Q: What does r²SCAN give for Pt2Si in I4/mmm?
A: The DOS within ~0.2 eV of E_F is 0.236 states/eV per atom, the mean Fermi speed is 11.14 10⁵ m/s, the unscreened plasma energy averaged over polarisation directions is 7.410 eV, the ħω_p,ab is 6.208 eV, the c-axis unscreened plasma energy is 9.362 eV and the ρ_0λ averaged over transport directions is 10.83 10⁻¹⁶ Ω m².

Q: What does DFT-LDA give for B2 RuGa?
A: The DOS within ~0.2 eV of E_F is 0.885 states/eV per atom and the mean Fermi speed is 4.837 10⁵ m/s.

Q: What does GGA-PBE give for Ta2NbCN2 in P-6m2?
A: The DOS within ~0.2 eV of E_F is 0.392 states/eV per atom.

Q: What does GGA-PBEsol give for silver in Fm-3m?
A: The DOS within ~0.2 eV of E_F is 0.263 states/eV per atom, the mean Fermi speed is 14.19 10⁵ m/s, the Voigt–Reuss–Hill shear modulus is 35.39 GPa, the E_VRH is 96.63 GPa, the elastic stiffness c11 is 144.7 GPa and the elastic stiffness c12 is 107.0 GPa.
In the lab, it shows a shear modulus of 30.3 GPa (293 K, isotropic aggregate), a Young's modulus of 82.7 GPa (fcc), a C11 of 124 GPa (single crystal, 300 K) and a C12 of 92 GPa (fcc).